Task: estimate the r²SCAN+rVV10 with HSE06 band edges result for a WSeTe/ZrSe₂ heterobilayer (remark: unreliable, as it has next to no gap).
Answer: electron barrier from the lower sheet into the upper 1.38 eV

Task: estimate the r²SCAN+rVV10 with HSE06 band edges result for the SiGe(110)/GaAs(100) heterojunction, coincidence cell 2.
Answer: valence offset (film less substrate) 0.517 eV and conduction offset (film less substrate) 0.219 eV